Simulation summary

H interstitial near the polar-face interfaces of SiO2 on 4H-SiC, model 3, 2.0 Å into the amorphous SiO2 from interface 2, the C face, (000-1), of 4H-SiC against SiO2, bonded to 1 C at charge +1, bonded to 1 C at charge -1 by HSE06 hybrid DFT (remark: one site in one model; a metastable level; includes a wider rearrangement of the stack; its rebonding leaves an atom further out short of a bond; the H stays a proton, with its electrons on the stack's own atoms; its depth differs with its charge; this method missed its lab check) -> E_t − E_v (0/-1), a-SiO2 3.00 eV, separation between the amorphous SiO2 conduction-band edge and the 0/-1 trap level, E_C − E_t 4.47 eV